{"formula": "SiH3CH3* → SiH2CH3* + H* on Cl-precovered Ni/Si-terminated NiSi(111) (6.9 Cl/nm²)", "case": "1.16 nm² cell", "xc": "harmonic transition-state theory on rev-vdW-DF2", "remark": "this method missed its lab check on clean surfaces' barriers; the saddle has no imaginary mode on a rigid slab; the surface itself rearranges; any barrier to entering the layer is left out", "log10 γ (reaction probability per gas-phase collision with the surface, no blocking by the layer, 300 °C)": -3.8}
{"formula": "bond cleavage in SiH2Cl2* giving SiH2Cl* + Cl* on Si-terminated C54-TiSi2(111) after preadsorption of 5.9 I atoms nm⁻²", "case": "1.36 nm² cell", "xc": "harmonic transition-state theory on r2SCAN+rVV10//rev-vdW-DF2", "remark": "the same calculation in rev-vdW-DF2 missed its lab check on clean surfaces' barriers; the layer has a lower arrangement that the search missed; the surface itself rearranges; counts from the reactant's rearranged layer; the saddle is mainly another motion than the bond's breaking", "log10 γ (reaction probability per gas-phase collision with the surface, no blocking by the layer, 300 °C)": -13.1}
{"formula": "splitting of surface-bound MoBr4 into adsorbed MoBr3 and one bromine adatom on the silicon-terminated (112) face of tetragonal MoSi2 precovered with 8.1 chlorine atoms per square nanometer", "case": "1.24 nm² cell", "xc": "harmonic transition-state theory on rev-vdW-DF2", "remark": "this method missed its lab check on clean surfaces' barriers; the layer has a lower arrangement that the search missed; the saddle has no imaginary mode on a rigid slab; the surface itself rearranges; the layer rearranges into a higher form than its reference, and a lower one may exist; may include a further rebuilding of the surface; may be too fast, as any rise to the separated fragments isn't counted", "log10 γ (reaction probability per gas-phase collision with the surface, no blocking by the layer, 300 °C)": -14.5}
{"formula": "Nb(CH3)3Cl2(ads) → Nb(CH2)(CH3)2Cl2(ads) + H(ads) on NbSi2(10-12) (Si termination, Cl precoverage 7.8 nm⁻²)", "case": "1.53 nm² cell", "xc": "harmonic transition-state theory on RPBE//rev-vdW-DF2", "remark": "the layer has a lower arrangement that the search missed; the surface itself rearranges; the layer rearranges into a higher form than its reference, and a lower one may exist; may be too fast, as any rise to the separated fragments isn't counted", "log10 γ (reaction probability per gas-phase collision with the surface, no blocking by the layer, 300 °C)": -48.9}
{"formula": "SiH2I2* → SiHI2* + H* on Co/Si-terminated CoSi(100) with 3.2 Me-amd per nm²", "case": "1.56 nm² cell, Me-amd: N,N'-dimethylacetamidinate", "xc": "harmonic transition-state theory on RPBE//rev-vdW-DF2", "remark": "the layer has a lower arrangement that the search missed; the barrier may be too low, as DFT didn't follow the whole path; any barrier to entering the layer is left out", "log10 γ (reaction probability per gas-phase collision with the surface, no blocking by the layer, 300 °C)": -26.2}
{"formula": "the reaction Si3H8* → SiH3SiH2* + SiH3* on Si-terminated Mo3Si(110) precovered with 3.7 N(CH3)2 per nm²", "case": "1.35 nm² cell", "xc": "harmonic transition-state theory on optB88-vdW//rev-vdW-DF2", "remark": "the same calculation in rev-vdW-DF2 missed its lab check on clean surfaces' barriers; the layer rearranges into a higher form than its reference, and a lower one may exist; the search may have missed a lower arrangement of the layer", "log10 γ (reaction probability per gas-phase collision with the surface, no blocking by the layer, 300 °C)": 0.0}
{"formula": "splitting of surface-bound CH3CH2OH into surface-bound CH3CHOH and H on the iridium (111) surface already carrying 1.9 ethylcyclopentadienyl ligands per square nanometer", "case": "1.61 nm² cell", "xc": "harmonic transition-state theory on RPBE//rev-vdW-DF2", "remark": "any barrier to entering the layer is left out", "log10 γ (reaction probability per gas-phase collision with the surface, no blocking by the layer, 300 °C)": -8.9}
{"formula": "reaction Ru(C6H6)(chd)* → Ru(chd)* + C6H6* on Al-terminated RuAl(100) precovered with 1.9 CH3CH(CH2)CH3 per nm²", "case": "1.61 nm² cell, chd: 1,3-cyclohexadiene", "xc": "harmonic transition-state theory on RPBE//rev-vdW-DF2", "remark": "only an estimate, as no saddle converged; may be too fast, as any rise to the separated fragments isn't counted", "log10 γ (reaction probability per gas-phase collision with the surface, no blocking by the layer, 300 °C)": -24.2}
{"formula": "reaction Rh(cod)(Cp)* → Rh(cyclo[CCHCHCHCH])(cod)* + H* on Rh(211) precovered with 11.2 H per nm²", "case": "1.78 nm² cell, cod: 1,5-cyclooctadiene", "xc": "harmonic transition-state theory on optB88-vdW//rev-vdW-DF2", "remark": "the same calculation in rev-vdW-DF2 missed its lab check on clean surfaces' barriers; may be too fast, as any rise to the separated fragments isn't counted", "log10 γ (reaction probability per gas-phase collision with the surface, no blocking by the layer, 300 °C)": 0.0}
{"formula": "reaction Mo(PhEt)2* → Mo(PhEt)* + PhEt* on Mo(110) precovered with 1.1 PhEt per nm²", "case": "1.75 nm² cell, PhEt: ethylbenzene", "xc": "harmonic transition-state theory on r2SCAN+rVV10//rev-vdW-DF2", "remark": "the same calculation in rev-vdW-DF2 missed its lab check on clean surfaces' barriers; any barrier to entering the layer is left out; only an estimate, as no saddle converged; may be too fast, as any rise to the separated fragments isn't counted", "log10 γ (reaction probability per gas-phase collision with the surface, no blocking by the layer, 300 °C)": 0.0}
{"formula": "the reaction AlI3* → AlI2* + I* on Al-terminated Al3Ti(110) precovered with 3.6 CH3CH(CH3)O per nm²", "case": "1.4 nm² cell", "xc": "harmonic transition-state theory on rev-vdW-DF2", "remark": "this method missed its lab check on clean surfaces' barriers; the saddle has no imaginary mode on a rigid slab; the layer rearranges into a higher form than its reference, and a lower one may exist; any barrier to entering the layer is left out; may be too fast, as any rise to the separated fragments isn't counted", "log10 γ (reaction probability per gas-phase collision with the surface, no blocking by the layer, 300 °C)": 0.0}
{"formula": "the reaction SiH4* → SiH3* + H* on Si-terminated IrSi(011) (axes b < a < c) precovered with 2.5 CH2CHCH2 per nm²", "case": "1.57 nm² cell", "xc": "harmonic transition-state theory on r2SCAN+rVV10//rev-vdW-DF2", "remark": "the same calculation in rev-vdW-DF2 missed its lab check on clean surfaces' barriers; any barrier to entering the layer is left out", "log10 γ (reaction probability per gas-phase collision with the surface, no blocking by the layer, 300 °C)": -1.0}
{"formula": "reaction Sc(acac)3* → Sc(CH3C(O)CHC(CH2)O)(acac)2* + H* on Al/Sc-terminated Al3Sc(111) precovered with 6.9 H per nm²", "case": "2.03 nm² cell, acac: acetylacetonate", "xc": "harmonic transition-state theory on r2SCAN+rVV10//rev-vdW-DF2", "remark": "the same calculation in rev-vdW-DF2 missed its lab check on clean surfaces' barriers; the search may have missed a lower arrangement of the layer; any barrier to entering the layer is left out; may be too fast, as any rise to the separated fragments isn't counted", "log10 γ (reaction probability per gas-phase collision with the surface, no blocking by the layer, 300 °C)": 0.0}
{"formula": "reaction Ru(CH2CHCHCH2)(PhEt)* → Ru(CH2CHCHCH)(PhEt)* + H* on Ru(10-15) precovered with 5.9 NH per nm²", "case": "1.69 nm² cell, PhEt: ethylbenzene", "xc": "harmonic transition-state theory on RPBE//rev-vdW-DF2", "remark": "the layer rearranges into a higher form than its reference, and a lower one may exist; the search may have missed a lower arrangement of the layer; may be too fast, as any rise to the separated fragments isn't counted", "log10 γ (reaction probability per gas-phase collision with the surface, no blocking by the layer, 300 °C)": -14.0}
{"formula": "reaction Pt(CH3)2(CO)2* → Pt(CH2)(CH3)(CO)2* + H* on Si-terminated PtSi(011) (axes b < a < c) precovered with 2.5 H per nm²", "case": "1.58 nm² cell", "xc": "harmonic transition-state theory on rev-vdW-DF2", "remark": "this method missed its lab check on clean surfaces' barriers; may be too fast, as any rise to the separated fragments isn't counted", "log10 γ (reaction probability per gas-phase collision with the surface, no blocking by the layer, 300 °C)": -4.5}
{"formula": "the reaction Cu(hfac)(cod)* → Cu(cyclo[CH2CH2CHCHCH2CHCHCH])(hfac)* + H* on Al-terminated θ-CuAl2(001) precovered with 15.9 Al per nm²", "case": "1.83 nm² cell, cod: 1,5-cyclooctadiene, hfac: hexafluoroacetylacetonate", "xc": "harmonic transition-state theory on r2SCAN+rVV10//rev-vdW-DF2", "remark": "the same calculation in rev-vdW-DF2 missed its lab check on clean surfaces' barriers; may be too fast, as any rise to the separated fragments isn't counted", "log10 of the reactive sticking coefficient at 300 °C": 0.0}